CO adsorbed on the hydroxylated monoclinic HfO₂ (1̄11) surface (2.3 terminal OH/nm² and 2.3 bridging OH/nm²), molecularly adsorbed at 0.76 per nm² | r2SCAN+rVV10 | shortest bond from adsorbate C to surface Hf 2.54 Å | largest change in C-O bond length on adsorption -0.004 Å
adsorbed CH₃ on Hf/N-terminated HfN(100) | rev-vdW-DF2 (remark: the program warned about an electronic state) | shortest bond from adsorbate C to surface Hf 2.29 Å | C-H bond length within the adsorbate 1.11 Å
cyclo[C(CH3)CH2CH2CHCH] adsorbed on Si-terminated HfSi(210) (axes b < c < a) | rev-vdW-DF2 | shortest bond from adsorbate C to surface Hf 2.51 Å | shortest bond from adsorbate C to surface Si 2.05 Å | longest C-C bond length within the adsorbate 1.55 Å